Simulation summary

We ran r2SCAN+rVV10 on the reaction O-H* + ZrCl4 → O-ZrCl3* + HCl at a full inhibitor layer of butanethiol (bound by BuSH + OH* → C4H9S* + H2O; 3.3 per nm²), less one molecule per cell, on amorphous HfO2 with 6.7 OH per nm² (1.19 nm² cell) (remark: an unconfirmed saddle; one patch of a glass that a learned potential made) and found that its net Bader charge of the reacting O atom at the TS is -1.25 e, its net Bader charge of the reacting H atom at the TS is 0.48 e, its net Bader charge of the reacting Zr atom at the TS is 2.44 e and its net Bader charge of the reacting Cl atom at the TS is -0.58 e.